Computed values

Formula & Space group & Theory & Formation enthalpy [eV/atom] \\
\hline
hexagonal CaNi3SiB & P6/mmm, hexagonal & r2SCAN & -0.51 \\
GdFe4Ni2Ga6 & Immm & r2SCAN & -0.28 \\